First-principles data

Crystal, System, Functional, Remark, Result
"bare, unpassivated (001) surface of the C54 polymorph of TiSi2", "surface Ti atom (bonded to 7 Si, and to O and N of the adsorbate; 0.1 Å above the adsorbate-free surface's top heavy atom) beside intact adsorbed N2O, at a coverage of 0.64/nm²", PBEsol ΔSCF on r2SCAN+rVV10 geometries, "its lab check passed, but had no case like this; the thin slab distorts; the surface is metastable, as it has a lower form; its calibration, in a metal, may not carry over; at best metastable, as a reacted form is lower", "binding energy of the Ti 2p3/2 photoemission line (zero at the Fermi level, calibrated using one measured line) 454.08 eV"
bare TiN (100) substrate, "surface Ti atom (bonded to 5 N, and to Cl of the adsorbate; 0.1 Å below the adsorbate-free surface's top heavy atom; one of 3 alike) beside reacted Si(nPr)Cl3 (split into C3H7Cl2Si (on Ti) and Cl (on Ti)), at a coverage of 0.86/nm²", RPBE ΔSCF on r2SCAN+rVV10 geometries, "its lab check passed, but had no case like this; its calibration, in a metal, may not carry over; other products may be lower", "binding energy of the Ti 2p3/2 photoemission line (zero at the Fermi level, calibrated using one measured line) 454.95 eV"
bare anatase TiO2(101), "surface Ti atom (bonded to 5 O, and to O of the adsorbate; 0.8 Å below the adsorbate-free surface's top heavy atom) beside reacted MoOCl4 (split into Cl3MoO (on O and Ti) and Cl (on Ti)), coverage 0.86 per nm²", PBEsol ΔSCF on r2SCAN+rVV10 geometries, "its lab check passed, but had no case like this; its calibration, in a metal, may not carry over; other products may be lower; less sure for a transition metal in a compound", Ti 2p3/2 XPS peak position on a binding-energy scale zeroed at the adsorbate-free surface's vacuum level and calibrated with one measured line 462.84 eV
m-phase HfO2(010) film between TiN(001) contacts, Ti atom (bonded to 5 N at 1.97 to 2.15 Å; in the electrode's outer plane) in a stack, PBEsol ΔSCF on r2SCAN geometries, "atoms' shifts narrowly missed their lab check; one small model of the interface; the stack has a lower, rebuilt form", "titanium 2p3/2 photoelectron binding energy Eb below the Fermi level, calibrated to one experimental reference line 455.46 eV; ΔEB(Ti 2p) relative to the mean line inside the electrode -0.06 eV; initial-state contribution to the Ti 2p core-level shift relative to the mean line inside the electrode -0.10 eV; final-state contribution to the Ti 2p core-level shift relative to the mean line inside the electrode 0.04 eV"